| Formula | Space group | Case | Method | Remark | Substitution energy [eV] |
|---|---|---|---|---|---|
| inverse perovskite InNSc3 | - | Pb substituting for In, substituted fraction x = 1/7 | DFT-PBEsol | - | 0.17 |
| AsHfMo | P31m | Sn substituting for As (9-fold site), substituted fraction x = 1/9 | PET-MAD-S 1.6 (machine-learned potential) | - | 1.84 |
| 4Ha-NbSe2 | - | P substituting for Se (site 1 of 4), substituted fraction x = 1/24 | DFT (LDA) | doubtful: it includes the strain energy of another functional's geometry | 1.34 |
| GaRh2V | P4/mmm | Ru substituting for Rh, substituted fraction x = 1/16 | DFT (r2SCAN) | doubtful: the cells may differ in a second way, such as a distortion that only some of them made, so their differences needn't come from the stated change | 0.46 |